Calculated properties

r²SCAN on r²SCAN+rVV10 geometries gives an N atom (bonded to 2 Ru and Al of the surface) of reacted NO (split into N (on Al and Ru) and O (on Al and Ru)) on clean RuAl(110) (surface coverage 1.00 nm⁻²) (remark: other products may be lower) a Bader charge of N (ground state) of -1.07 e, a Bader charge of N (with the core hole, counting its charge) of -1.06 e and an adsorbate's gain of Bader electrons with the core hole (which overstates the charge transfer) of 1.00.
r²SCAN on r²SCAN+rVV10 geometries gives an N atom (in C6H18HfN3; bonded to 2 C and Hf, and to Zr of the surface; one of 2 alike) of the adsorbed product of the step O-H* + Hf(NMe2)4 → O-Hf(NMe2)3* + HNMe2 on surface-hydroxylated m-ZrO2(-111) (4.5 OH_br/nm²) (surface coverage 0.75 nm⁻²) (remark: the product may have lower forms) a Bader charge of N (ground state) of -1.32 e, a Bader charge of N (with the core hole, counting its charge) of -1.22 e, an adsorbate's gain of Bader electrons with the core hole (which overstates the charge transfer) of 0.22 and a range of the initial-state N 1s shifts over the like atoms (highest less lowest) of 0.17 eV.
r²SCAN predicts that an added nitrogen atom in amorphous Ta4N5 (in one cell, at the highest saddle of the easiest endless path, with nearby atoms N 1.47, Ta 2.04, Ta 2.20, Ta 2.32, Ta 2.49 Å away) (remark: a learned potential made the glass) has a Bader charge of N of -1.02 e, a rough partial volume of N of 8.4 Å³ and a largest displacement of a host atom (one of Ta) of 0.25 Å.
r²SCAN gives Ag on the Si site (Ag_Si) in β-silicon nitride (charge -3, atom: N with 2 Si at 1.62 Å and 1 Ag at 2.24 Å, 2.2 Å from the defect) a Bader charge of N (ground state) of -2.19 e and a change in the Bader charge of N (from the perfect crystal) of 0.12 e.
r²SCAN on r²SCAN+rVV10 geometries gives an N atom (bonded to 2 C, and to Ru of the surface) of intact adsorbed imidazole on Ru(0001), with a quarter layer of O in hcp hollows (2×2) (coverage 0.99 per nm²) a Bader charge of N (ground state) of -1.28 e, a Bader charge of N (with the core hole, counting its charge) of -1.18 e and an adsorbate's gain of Bader electrons with the core hole (which overstates the charge transfer) of 0.55.
r²SCAN on r²SCAN+rVV10 geometries gives an N atom (bonded to H and 2 Si) of intact adsorbed SiMe3(NHSiMe3) on bare C54-TiSi2(001) (coverage 0.64 per nm²) (remark: the thin slab distorts; the surface is metastable, as it has a lower form; a bond of the surface opens; the hole is probably overscreened in this small cell) a Bader charge of N (with the core hole, counting its charge) of -1.59 e and an adsorbate's gain of Bader electrons with the core hole (which overstates the charge transfer) of 0.34.
r²SCAN predicts that the vacancy–vacancy complex (V_N–V_Al) in wurtzite aluminum nitride (space group P63mc, no. 186) (charge 0, atom: N with 3 Al at 1.78 to 1.80 Å, 2.1 Å from the defect) has a Bader charge of N (ground state) of -2.32 e and a change in the Bader charge of N (from the perfect crystal) of 0.08 e.
r²SCAN (VASP) gives N substituting for Si at the (0001) triple Shockley-type stacking fault, (5,3) in Zhdanov notation, in hexagonal silicon carbide (SiC) (space group P63mc, no. 186) (4H, Zhdanov sequence towards the Si face, q = +1) a Bader charge of N (on the site nearest the fault plane) of -0.6 e, a shortest N-C distance (on the site nearest the fault plane) of 1.684 Å, a displacement of N off its site (on the site nearest the fault plane) of 0.00 Å, a Bader charge of N (far from the fault) of -0.6 e, a shortest N-C distance (far from the fault) of 1.679 Å and a displacement of N off its site (far from the fault) of 0.00 Å.
r²SCAN on r²SCAN+rVV10 geometries gives an N atom (bonded to 2 C and Hf) of intact adsorbed Hf(NEtMe)4 on clean CoSi2(111) surface with Si–Co–Si trilayer termination (surface coverage 0.91 nm⁻²) (remark: the hole is probably overscreened in this small cell) a Bader charge of N (with the core hole, counting its charge) of -1.18 e and an adsorbate's gain of Bader electrons with the core hole (which overstates the charge transfer) of 0.67.
r²SCAN on r²SCAN+rVV10 geometries gives an N atom (in C4H13N2Si; bonded to 2 C and Si; one of 2 alike) of reacted SiH(NMe2)3 (split into C4H13N2Si (on O) and C2H6N (on Si)) on dried a-SiO2 slab with a free OH coverage of 1.4 nm⁻² and strained Si exposed at the surface (surface coverage 0.69 nm⁻²) (remark: one small patch, and a learned potential made the glass; the surface is metastable, as it has a lower form; other products may be lower) a Bader charge of N (ground state) of -1.57 e, a Bader charge of N (with the core hole, counting its charge) of -1.34 e, an adsorbate's gain of Bader electrons with the core hole (which overstates the charge transfer) of 0.10 and a range of the initial-state N 1s shifts over the like atoms (highest less lowest) of 0.32 eV.
r²SCAN gives an N atom (bonded to 5 Ti at 1.98 to 2.44 Å; 2.7 Å from the defect's centre; in the electrode's outer plane) at interstitial O (1.9 Å into the amorphous ZrO2 from the electrode's outer plane) in a stack of amorphous ZrO2 capacitor with TiN(001) electrodes and 5.2 excess O atoms per nm² (remark: one small model of the interface; includes a wider rearrangement of the stack) a Bader charge of N (ground state) of -1.62 e.
r²SCAN on r²SCAN+rVV10 geometries predicts that an N atom (in C6H18N3Si; bonded to 2 C and Si) of reacted SiH(NMe2)3 (split into C6H18N3Si (on Co) and H (on Co)) on adsorbate-free Co(0001) (surface coverage 1.19 nm⁻²) (remark: other products may be lower; the hole is probably overscreened in this small cell) has a Bader charge of N (with the core hole, counting its charge) of -1.31 e and an adsorbate's gain of Bader electrons with the core hole (which overstates the charge transfer) of 0.68.